When a (103)-oriented surface of ZrBe2GeN4 [I-42m] is calculated with DFT (r2SCAN), the surface energy is 1.89 J/m². When Al2NiDy2Ca2Sr2O11 [C2/m] is calculated with hybrid DFT (HSE06) (remark: 4f levels left out), the calculated least direct gap is 4.48 eV. When ZnCd2As6 [F222] is calculated with r2SCAN+rVV10, the shear modulus is 25 GPa and the Young's modulus is 64 GPa. When Rh2H3 [R-3c] is calculated with DFT (r2SCAN), the formation energy is 0.07 eV per atom. We ran DFT (r2SCAN) on Cu3LaPb2O7 [Pmmm] and found that its largest atomic moment is 0.41 μB, its magnetisation is 0.00 T, its size of the spin polarisation at Fermi level is 0.00 % and its lead of parallel spins over the best other order is -21 meV per magnetic atom. We ran Boltzmann equation in r2SCAN+rVV10 on CsAgCdTe2 [Pnma] (temperature: 300) and found that its mean width of the phonons, as a share of their frequency, at 300 K by the Boltzmann equation in r2SCAN is 8.59 %. When the (001) surface of CsTlZnSiTe4 [C2/c] is calculated with DFT (r2SCAN), the surface energy is 0.08 J/m². When RhSmSe3 [Pnma] is calculated with DFT (r2SCAN), the bulk modulus is 87 GPa. We ran DD-RSH-CAM with spin-orbit coupling on ZnO and found that its calculated excess of the least direct gap over the band gap by DD-RSH-CAM is 0.00 eV. When AlInAg2O4 [P-3m1] is calculated with perturbation theory (r2SCAN), the electronic permittivity, as AMSET was given it is 5.2. When Cu5Li2S5 [C2] is calculated with r2SCAN, from the optical spectrum, the plasma energy of the free electrons is 3.67 eV. We ran DFT-PBEsol on a (111)-oriented surface of WNb3 [Fm-3m] and found that its work function is 3.91 eV. When BaKP [Pnma] (temperature: 300) is calculated with r2SCAN+rVV10, the lattice thermal conductivity in its best direction at 300 K by the Boltzmann equation in r2SCAN is 1.17 W/(m K), the mean lattice thermal conductivity with one isotope of each element at 300 K by the Boltzmann equation in r2SCAN is 1.15 W/(m K), the share of the heat-carrying phonons' scattering that is by four-phonon collisions at 300 K by the Boltzmann equation in r2SCAN is 13.7 %, the free path beyond which half of the heat is carried at 300 K by the Boltzmann equation in r2SCAN is 13.1 nm, the lattice thermal conductivity along a at 300 K by the Boltzmann equation in r2SCAN is 1.15 W/(m K) and the lattice thermal conductivity along b at 300 K by the Boltzmann equation in r2SCAN is 1.13 W/(m K). We ran the Boltzmann equation for a metal (r2SCAN, scaled by Ziman's formula, with PBEsol's spin-orbit correction) on LaInBiSb [C2/m] (spin-orbit: if heavy) and found that its phonon-limited resistivity at 77 K by Ziman's formula in r2SCAN, with any correction for spin-orbit coupling is 11.91 μΩ cm. We ran DFT (r2SCAN) on InMg2 [P-62m] (spin-orbit: if heavy) and found that its resistivity at 300 K of a square wire 8 nm wide in r2SCAN, with any correction for spin-orbit coupling is 16.3 μΩ cm. When Zn3AsI3 [Pmm2] is calculated with r2SCAN+rVV10, the volume is 30.3 Å³ per atom. We ran r2SCAN with the gap of HSE06, with independent particles on Pd2SeS3 [P21] and found that its film's extinction coefficient k at 248 nm is 1.53 and its film's refractive index n at 248 nm is 1.90. We ran r2SCAN with the gap of HSE06, with independent particles on NiO2 [C2/m] and found that its film's extinction coefficient k at 365 nm is 2.28 and its film's refractive index n at 365 nm is 3.72. We ran DFT (r2SCAN) on Re4BaB4 [P42/n] and found that its volume is 13.5 Å³ per atom. When PdAg2O3 [C2/m] is calculated with derived from AMSET without the carriers' screening of phonons (r2SCAN's bands fitted to HSE06's, with spin-orbit coupling), and from the phonons' Boltzmann equation (r2SCAN), the peak figure of merit with electrons at 900 K for the lattice scaled from 300 K is 1.28. When CoTa2O6 [P42/mnm] is calculated with r2SCAN+U, with HSE06's ε∞, the highest vibration at Γ, with the longitudinal shift is 888 cm⁻¹ and the static birefringence is 0. We ran HSEsol on Cs2I4O11 [P21] and found that its formation energy is -0.65 eV per atom. When AlSi4C4N [Cmc21] is calculated with DFT (r2SCAN), the bulk modulus is 224 GPa. When InLiTe2 [Pmc21] (gap: G0W0, wavelength: 589, thickness: 500) is calculated with an independent-particle absorption spectrum (r2SCAN+rVV10, shifted to G0W0's gap), the calculated height of the onset of absorption above the band gap is 0.14 eV, the refractive index at 589 nm is 2.71 and the birefringence at 589 nm is 0.030.